Computed values

[r2SCAN] Cr₂Pd₆Au [Fmmm]: modulus of the Cr atomic spin moment with SO coupling = 3.28 μ_B
[r2SCAN shifted to the HSE06 gap] YScO₃ [Imma]: absorption threshold for vertical transitions at α = 1 μm⁻¹ = 5.80 eV, calculated absorption threshold measured from the band-gap energy = 0.58 eV, absorption threshold for vertical transitions at α = 10 μm⁻¹ = 6.37 eV, direct absorption coefficient at 589 nm = 0.00 per μm, ideal solar conversion efficiency of a 0.5 micron thick PV cell without phonon-assisted absorption = 0.0 %
[r2SCAN] Sc5ZrPd4 [P4/mmm]: G-modulus = 41.9 GPa, Young's modulus of elasticity = 111 GPa, Poisson's ratio = 0.32, crystal density = 6.47 g/cm3, modulus of hydrostatic compression = 104 GPa, Ranganathan–Ostoja-Starzewski anisotropy index = 0.05
[r2SCAN+rVV10] KNiPS₄ [P4₂/mnm]: calculated minimum vertical gap between the valence and conduction bands = 1.22 eV
[r2SCAN] La₅RuSi₂ [Pbam]: R at λ = 450 nm = 51 %, R at λ = 550 nm = 50 %, R at λ = 633 nm = 52 %, R at λ = 650 nm = 52 %
[r2SCAN] Sc₅In₂Sb [I4/mcm]: magnetic ordering (Curie) temperature = 152 K, mean-field ordering temperature = 224 K, paramagnetic Curie–Weiss temperature = 224 K, width of the magnon spectrum = 438 meV
[r2SCAN+rVV10] Sr₄AsI₅ [C2/m]: conduction-band density-of-states effective mass = 1.1 m_0, conduction-band effective DOS at 300 K = 3e+19 per cm³, gap to the next-higher conduction band = 0.37 eV, hole mass = 1.2 m_0, mh* (DOS) = 2.1 m_0, Nv at 300 K = 7.9e+19 per cm³
[r2SCAN+U] BiCu₂O₂(AsO₄) [Pnma]: modulus of the Cu atomic spin moment with SO coupling = 0.69 μ_B
[r2SCAN] MnPd₂Au [P4/mmm]: R at λ = 450 nm = 63 %, R at λ = 550 nm = 62 %, R at λ = 633 nm = 58 %, R at λ = 650 nm = 56 %
[r2SCAN+rVV10] CsGdMnSe₃ [Cmcm]: E_f = -1.68 eV per atom
[r2SCAN] Sc₃Co₂ [C2/m]: elastic modulus c44 = 33.9 GPa, elastic modulus c55 = 23.3 GPa, elastic modulus c66 = 33.4 GPa, elastic modulus c15 = 12.2 GPa, elastic modulus c25 = 0.3 GPa, elastic modulus c35 = 5.8 GPa
[r2SCAN] LiSc₂NbN₄ [Fmm2]: convex hull distance ΔE_hull = 2 meV atom⁻¹, cohesive energy per atom = 6.06 eV per atom, crystal density = 4.67 g/cm3
[r2SCAN+rVV10] KAgCd₂Br₆ [C2/c]: convex hull distance ΔE_hull = 93 meV atom⁻¹, cohesive energy per atom = 2.60 eV per atom, crystal density = 4.31 g/cm3
[r2SCAN+rVV10] SrCa2ScSe4 [P2/m]: nearest-neighbour Sc–Se distance = 2.83 Å, nearest-neighbour Ca–Se distance = 2.88 Å, nearest-neighbour Sr–Se distance = 2.99 Å
[r2SCAN+rVV10] Rb₂AuTaTe₄ [Fddd]: Rb 4p orbital occupancy per atom = 6.0, centroid of the occupied Rb 4p PDOS (E_VBM = 0) = -11.80 eV, Au 5d orbital occupancy per atom = 9.7, centroid of the occupied Au 5d PDOS (E_VBM = 0) = -4.43 eV, Ta 5d orbital occupancy per atom = 3.9, centroid of the occupied Ta 5d PDOS (E_VBM = 0) = -2.69 eV
[r2SCAN+U] Cr₂ReO₆ [P4₂/mnm]: magnetic moment per atom = 0.78 μB per atom
[r2SCAN] V₆Mo [C2/m]: calculated E_gap = 0.00 eV
[HSE06] TlPbBiS₃ [P2₁/m]: calculated minimum vertical gap between the valence and conduction bands = 1.00 eV, calculated band gap in the presence of spin-orbit coupling = 0.49 eV, calculated minimum direct band gap with spin-orbit coupling = 0.49 eV
[r2SCAN] FeCoGaAl [I-4m2]: Al NQCC (absolute value) = 2.98 MHz, highest zero-field quadrupole resonance frequency of the Al nuclei = 0.895 MHz
[r2SCAN+rVV10] Y2MgSb4 [P-4m2]: elastic modulus c11 = 110 GPa, elastic modulus c12 = 68.6 GPa, elastic modulus c13 = 32.3 GPa, elastic modulus c33 = 78.2 GPa, elastic modulus c44 = 32.0 GPa, elastic modulus c66 = 51.1 GPa
[r2SCAN+rVV10] Ca₂LaBi₅ [I4/mmm]: bare plasma frequency ωpl = 4.79 eV, RMS Fermi velocity = 7.49 ×10⁵ m/s, product of resistivity and mean free path = 17.5 ×10⁻¹⁶ Ω m², minimum unscreened plasma frequency = 4.16 eV, largest principal value of ωp = 5.86 eV, best-axis ρλ = 11.9 ×10⁻¹⁶ Ω m²
[r2SCAN] SrSc₂Si₃O₁₀ [P2₁/m]: conduction-band density-of-states effective mass = 24 m_0, conduction-band effective DOS at 300 K = 3e+21 per cm³, gap to the next-higher conduction band = 0.00 eV, hole mass = 6.5 m_0, mh* (DOS) = 6.3 m_0, Nv at 300 K = 4e+20 per cm³
[r2SCAN] Li₂PbMg₃O₆ [C2/m]: valence-band separation Ev1 − Ev2 = 0.00 eV
[HSE06] ScNbNi₂Sn₂ [R3m]: calculated minimum vertical gap between the valence and conduction bands = 1.35 eV, calculated band gap in the presence of spin-orbit coupling = 0.59 eV, calculated minimum direct band gap with spin-orbit coupling = 1.33 eV
[r2SCAN+U+rVV10] Mn5AuCl12 [C2/m]: convex hull distance ΔE_hull = 36 meV atom⁻¹, crystal density = 3.59 g/cm3, ΔHf (incl. SOC) = -1.383 eV per atom
[r2SCAN shifted to the HSE06 gap] SrPd(SeO3)2 [C2/c]: absorption threshold for vertical transitions at α = 1 μm⁻¹ = 3.90 eV, calculated absorption threshold measured from the band-gap energy = 0.56 eV, absorption threshold for vertical transitions at α = 10 μm⁻¹ = 5.45 eV, direct absorption coefficient at 589 nm = 0.00 per μm, ideal solar conversion efficiency of a 0.5 micron thick PV cell without phonon-assisted absorption = 0.3 %
[r2SCAN] Sr3WN3 [P63/m]: ⟨V_Bader⟩(Sr) = 20.2 Å³, ⟨V_Bader⟩(W) = 22.0 Å³, ⟨V_Bader⟩(N) = 18.8 Å³
[GW (G₀W₀@r2SCAN)] ZnIn₂SeS₃ [P1]: calculated minimum vertical gap between the valence and conduction bands = 2.71 eV, renormalisation factor Z at the valence-band maximum = 0.77, quasiparticle residue at the bottom of the conduction band = 0.80, calculated band gap in the presence of spin-orbit coupling = 2.68 eV, calculated minimum direct band gap with spin-orbit coupling = 2.68 eV
[r2SCAN+rVV10] C13H15N2O5PS [P-1]: hole effective mass at 3° from the a axis = 2.3 m_0, mh* (10° from b*) = 12 m_0
[r2SCAN] TlEuOs₂O₈ [C2/c], 189Os Mössbauer spectrum: osmium isomer shift δIS (rel. to Ir-189 source) = -1.07 mm/s
[r2SCAN] Sb₃O₇ [Imma]: real part of the dielectric function at 633 nm = 3.8, imaginary relative permittivity (2nk) at 633 nm = 0.14
[r2SCAN] Y₃Rh₄In [P4/mmm]: E_f = -0.82 eV per atom